Ti substituting for Si at the coincidence interface of tetragonal WSi2(110) with Si-terminated 3C-SiC(111) (0.71 nm² of interface per solute atom, surface cell ratio 4:9, relative rotation 0.2°, residual SiC strain -1.7% / -2.5%) was studied in DFT (PBEsol) (remark: not checked against measurements; an idealized interface, with no sites tried inside the SiC), where its segregation energy from a substitutional site in bulk WSi2 (negative if bound) (most stable site) equals -1.91 eV.
Within DFT (PBEsol), Si-site Co at the commensurate tetragonal WSi2(110)/TiN(111) heterointerface, Ti-terminated on the TiN side (0.71 nm² of interface per solute atom, surface cell ratio 4:9, relative rotation 0.2°, residual TiN strain 1.2% / 0.4%) (remark: not checked against measurements; an idealized interface, with no sites tried inside the TiN) is found to have a segregation energy from a substitutional site in bulk WSi2 (negative if bound) (most stable site) of -0.86 eV.
Ta_W at the (112)[1-10] symmetric tilt grain boundary in C11b WSi2 (solute on the roomiest W site, 0.82 nm² of boundary per solute atom) was studied in r2SCAN meta-GGA (remark: not checked against measurements), where its segregation energy from a substitutional site in bulk WSi2 (negative if bound) equals -0.66 eV.